Crystal & Symmetry & System & Method & Remark & Energy of substitution [eV] \\
\hline
TiSiC$_{2}$ & No. 8 & N$_\text{C}$ (site 3 of 10), substituted fraction x = 1/20 & r2SCAN+D3(BJ) & doubtful: it includes the strain energy of another functional's geometry & -2.56 \\
ordered Sn$_{0.25}$Si$_{0.25}$Ge$_{0.5}$ & No. 160 & B$_\text{Si}$ (site 2 of 2), substituted fraction x = 1/8 & DFT-PBEsol & - & 1.12 \\
ordered Sn$_{0.125}$Si$_{0.375}$Ge$_{0.5}$ & No. 38 & Sb$_\text{Sn}$, biaxial ε$_{∥}$ = -2% on (001), doping level 1/4 & DFT (LDA) & - & 0.54 \\
Mo$_{6}$SnS$_{8}$ & No. 148 & Cl$_\text{S}$ (3-fold site), substituted fraction x = 1/16 & DFT (r2SCAN) & - & -0.45 \\
ZrGeTe & P4/nmm & Se substituting for Te, 1 in 8 & PET-OMat-S+D3(BJ) (machine-learned potential) & - & -0.55 \\
HfZrTiN$_{3}$ & No. 156 & W$_\text{Ti}$, substituted fraction x = 1/4 & TPSS & doubtful: it includes the strain energy of another functional's geometry & 3.41 \\
HfWTi$_{2}$O$_{8}$ & No. 35 & In$_\text{Ti}$ (site 2 of 2), substituted fraction x = 1/4 & DFT-PBEsol & - & 3.69 \\
fluorite-type cobalt disilicide & No. 225 & Ni$_\text{Co}$, substituted fraction x = 1/8 & MACE-MPA-0 (machine-learned potential) & - & 0.15 \\
Mg$_{2}$VBr$_{6}$ & No. 162 & Zn$_\text{Mg}$, substituted fraction x = 1/6 & PET-OMat-S (machine-learned potential) & - & 2.06 \\
delafossite copper indium oxide & - & Cl$_\text{O}$, substituted fraction x = 1/14 & DFT-PBE & doubtful: it includes the strain energy of another functional's geometry & 2.17 \\
Si$_{2}$CGe & No. 160 & B$_\text{Si}$ (3-fold site), substituted fraction x = 1/14 & DFT (LDA) & doubtful: it includes the strain energy of another functional's geometry & 0.99 \\
WSiC$_{2}$ & No. 160 & Al$_\text{Si}$, substituted fraction x = 1/7 & DFT-PBEsol & - & 0.17 \\
ZrSnTe$_{4}$ & No. 164 & In$_\text{Sn}$, substituted fraction x = 1/4 & rVV10 & - & -0.06 \\
MnP-type palladium monogermanide & No. 62 & Si$_\text{Ge}$, substituted fraction x = 1/16 & DFT-PBEsol & - & -0.21 \\
PtPdSe3S & P21 & Cl substituting for S, 1 in 4 & rev-vdW-DF2 & - & 0.36 \\
ordered In$_{0.5}$Ga$_{0.5}$As & No. 38 & Hg$_\text{Ga}$ (site 1 of 2), substituted fraction x = 1/8 & PBE+D3 & doubtful: it includes the strain energy of another functional's geometry & 1.26 \\